At the DFT (r2SCAN) level, AlPt₅ (Cmmm, No. 65) shows a field gradient Vzz (Al) of 0.64 ×10²¹ V/m², a field gradient's asymmetry (Al) of 0.51, a quadrupole coupling size (Al) of 2.28 MHz and a highest NQR line (Al) of 0.652 MHz.
At the DFT (r2SCAN) level, LaNiPRhSn (P4/nmm, No. 129) shows a field gradient Vzz (La) of 8.26 ×10²¹ V/m², a field gradient's asymmetry (La) of 0.00, a quadrupole coupling size (La) of 41.1 MHz, a highest NQR line (La) of 8.81 MHz, a field gradient Vzz (Ni) of 1.21 ×10²¹ V/m² and a field gradient's asymmetry (Ni) of 0.00.
According to r2SCAN+rVV10, Br₆K₂Pb (P2₁/c, No. 14) has a field gradient Vzz (K) of -0.44 ×10²¹ V/m², a field gradient's asymmetry (K) of 0.97, a quadrupole coupling size (K) of 0.649 MHz, a highest NQR line (K) of 0.372 MHz, a field gradient Vzz (Pb) of -2.72 ×10²¹ V/m² and a field gradient's asymmetry (Pb) of 0.45.
According to DFT (r2SCAN), HfTa2Nb2 (R-3m) has a field gradient Vzz (Hf) of -7.34 ×10²¹ V/m², a field gradient's asymmetry (Hf) of 0.00, a quadrupole coupling size (Hf) of 598 MHz, a highest NQR line (Hf) of 128 MHz, a field gradient Vzz (Ta) of 6.08 ×10²¹ V/m² and a field gradient's asymmetry (Ta) of 0.00.
According to DFT (r2SCAN), AuGaH₆Rb₂ (Cm, No. 8) has a field gradient Vzz (Rb) of 2.47 ×10²¹ V/m², a field gradient's asymmetry (Rb) of 0.66, a quadrupole coupling size (Rb) of 7.96 MHz, a highest NQR line (Rb) of 4.25 MHz, a field gradient Vzz (Ga) of -1.39 ×10²¹ V/m² and a field gradient's asymmetry (Ga) of 0.69.
At the DFT (r2SCAN) level, CrFe₂Zn (Cmmm, No. 65) shows a field gradient Vzz (Cr) of 0.34 ×10²¹ V/m², a field gradient's asymmetry (Cr) of 0.61, a quadrupole coupling size (Cr) of 1.24 MHz, a highest NQR line (Cr) of 0.656 MHz, a field gradient Vzz (Fe) of 3.88 ×10²¹ V/m² and a field gradient's asymmetry (Fe) of 0.12.
According to DFT (r2SCAN), CuFe₂InSe₄ (I4̄2m, No. 121) has a field gradient Vzz (Cu) of -1.01 ×10²¹ V/m², a field gradient's asymmetry (Cu) of 0.00, a quadrupole coupling size (Cu) of 5.38 MHz, a highest NQR line (Cu) of 2.69 MHz, a field gradient Vzz (Fe) of 16.2 ×10²¹ V/m² and a field gradient's asymmetry (Fe) of 0.00.
According to DFT (r2SCAN), Ca2PtZn3 (P63/mmc) has a field gradient Vzz (Ca) of 0.91 ×10²¹ V/m², a field gradient's asymmetry (Ca) of 0.00, a quadrupole coupling size (Ca) of 0.900 MHz, a highest NQR line (Ca) of 0.193 MHz, a field gradient Vzz (Zn) of 3.03 ×10²¹ V/m² and a field gradient's asymmetry (Zn) of 0.92.
At the r2SCAN+rVV10 level, La4As2Cl3 (P-3m1) shows a field gradient Vzz (As) of 1.54 ×10²¹ V/m², a field gradient's asymmetry (As) of 0.00, a quadrupole coupling size (As) of 11.6 MHz and a highest NQR line (As) of 5.80 MHz.
At the DFT (r2SCAN) level, Bi₂EuIO₄ (P4/mmm, No. 123) shows a field gradient Vzz (Bi) of -19.3 ×10²¹ V/m², a field gradient's asymmetry (Bi) of 0.00, a quadrupole coupling size (Bi) of 197 MHz, a highest NQR line (Bi) of 32.9 MHz, a field gradient Vzz (O) of 6.69 ×10²¹ V/m² and a field gradient's asymmetry (O) of 0.76.
At the DFT (r2SCAN) level, alpha-MnAs (P63/mmc) shows a field gradient Vzz (Mn) of -2.67 ×10²¹ V/m², a field gradient's asymmetry (Mn) of 0.00, a quadrupole coupling size (Mn) of 21.3 MHz, a highest NQR line (Mn) of 6.39 MHz, a field gradient Vzz (As) of 1.66 ×10²¹ V/m² and a field gradient's asymmetry (As) of 0.00.
According to DFT (r2SCAN), La₂Pd₃ScSn₄ (P4̄m2, No. 115) has a field gradient Vzz (La) of 7.04 ×10²¹ V/m², a field gradient's asymmetry (La) of 0.49, a quadrupole coupling size (La) of 35.1 MHz, a highest NQR line (La) of 7.33 MHz, a field gradient Vzz (Sc) of -0.70 ×10²¹ V/m² and a field gradient's asymmetry (Sc) of 0.00.
At the DFT (r2SCAN) level, Eu₃NbO₆ (P2₁/c, No. 14) shows a field gradient Vzz (Nb) of -2.77 ×10²¹ V/m², a field gradient's asymmetry (Nb) of 0.71, a quadrupole coupling size (Nb) of 21.4 MHz and a highest NQR line (Nb) of 3.42 MHz.
At the r2SCAN+rVV10 level, C₁₃H₁₃BrN₂O₂ (P2₁, No. 4) shows a field gradient Vzz (Br) of 73.7 ×10²¹ V/m², a field gradient's asymmetry (Br) of 0.08, a quadrupole coupling size (Br) of 550 MHz and a highest NQR line (Br) of 275 MHz.
At the r2SCAN+rVV10 level, AgO₈S₂Se (C2/m, No. 12) shows a field gradient Vzz (Ag) of 4.42 ×10²¹ V/m², a field gradient's asymmetry (Ag) of 0.24, a field gradient Vzz (Se) of -58.7 ×10²¹ V/m², a field gradient's asymmetry (Se) of 0.18, a field gradient Vzz (S) of -5.52 ×10²¹ V/m² and a field gradient's asymmetry (S) of 0.49.
According to r2SCAN+U, CoO₈RaS₂ (P1̄, No. 2) has a field gradient Vzz (S) of -0.64 ×10²¹ V/m², a field gradient's asymmetry (S) of 0.18, a quadrupole coupling size (S) of 1.07 MHz and a highest NQR line (S) of 0.540 MHz.
According to DFT (r2SCAN), CdF₆MgSn (P312, No. 149) has a field gradient Vzz (Sn) of -0.24 ×10²¹ V/m², a field gradient's asymmetry (Sn) of 0.00, a field gradient Vzz (F) of -5.40 ×10²¹ V/m² and a field gradient's asymmetry (F) of 0.46.
At the DFT (r2SCAN) level, CoGeLa₂ (P2₁/m, No. 11) shows a field gradient Vzz (Co) of 11.6 ×10²¹ V/m², a field gradient's asymmetry (Co) of 0.78, a quadrupole coupling size (Co) of 117 MHz, a highest NQR line (Co) of 23.5 MHz, a field gradient Vzz (Ge) of 1.78 ×10²¹ V/m² and a field gradient's asymmetry (Ge) of 0.21.
According to DFT (r2SCAN), AlPt₃Zn₂ (Cmmm, No. 65) has a field gradient Vzz (Al) of -0.93 ×10²¹ V/m², a field gradient's asymmetry (Al) of 0.51, a quadrupole coupling size (Al) of 3.31 MHz and a highest NQR line (Al) of 0.950 MHz.
According to DFT (r2SCAN), CoGaMn₄N₂ (P6̄m2, No. 187) has a field gradient Vzz (Co) of -4.80 ×10²¹ V/m², a field gradient's asymmetry (Co) of 0.96, a quadrupole coupling size (Co) of 48.7 MHz, a highest NQR line (Co) of 9.40 MHz, a field gradient Vzz (Ga) of -11.3 ×10²¹ V/m² and a field gradient's asymmetry (Ga) of 0.25.
At the DFT (r2SCAN) level, La3Pt7Ag2 (R-3m) shows a field gradient Vzz (Ag) of -13.1 ×10²¹ V/m² and a field gradient's asymmetry (Ag) of 0.00.
According to DFT (r2SCAN), AlF₆InSr (P312, No. 149) has a field gradient Vzz (F) of 6.27 ×10²¹ V/m² and a field gradient's asymmetry (F) of 0.32.
According to DFT (r2SCAN), Ag₂Mg₂Zn (C2/m, No. 12) has a field gradient Vzz (Zn) of 1.79 ×10²¹ V/m², a field gradient's asymmetry (Zn) of 0.17, a quadrupole coupling size (Zn) of 5.28 MHz and a highest NQR line (Zn) of 1.58 MHz.
At the DFT (r2SCAN) level, Ru2RhAl3 (P4/mmm) shows a field gradient Vzz (Ru) of 1.03 ×10²¹ V/m², a field gradient's asymmetry (Ru) of 0.00, a quadrupole coupling size (Ru) of 11.5 MHz, a highest NQR line (Ru) of 3.44 MHz, a field gradient Vzz (Rh) of -2.43 ×10²¹ V/m² and a field gradient's asymmetry (Rh) of 0.00.